[RPBE//r2SCAN+rVV10] α-cristobalite SiO2(101) with a single-silanol surface concentration of 4.9 × 10¹⁴ cm⁻², reaction Y-O-H* + AlMe3 → Y-O-AlMe2* + CH4 (next cycle's ligand exchange; following O-H* + YCp3 → O-Y(C5H5)2* + CpH and then O-Y(C5H5)2* + H2O → O-Y(C5H5)(OH)* + CpH and then O-Y(C5H5)(OH)* + H2O → O-Y(OH)2* + CpH; the grafted Y is bonded to three O and one OH of the surface), 1.63 nm² cell (remark: not checked against measurements; a surface group had already gained or lost an atom, unlike in the equation; the starting fragment isn't quite the equation's): adsorption energy before reaction (negative if bound) = -1.03 eV, reaction energy (from the separated reactants to the separated products) = -1.92 eV, reaction energy (from the separated reactants to the adsorbed products, before desorption) = -1.88 eV, desorption energy of the gaseous product = -0.04 eV